We ran HSE06 on O_i near the a-Al2O3/a-In3GaZn2O8 interface (amorphous Al2O3 layer, 1.3 Å away from interface 1, bonded to 2 oxygen when the charge is +2 and to 3 aluminum when it is -2) (remark: one site in one model; the defect moves or rebonds away from this site; its depth differs with its charge) and found that its spin-only total magnetic moment of the supercell, charge state -1 is 1 μ_B, its shortest bond length of the O atom, to Al, charge state -1 is 1.742 Å, its IAO charge on the oxygen atom (q = -1) is -0.91 e and its highest Hirshfeld atomic spin density, on O, q = -1 is 0.48 μ_B.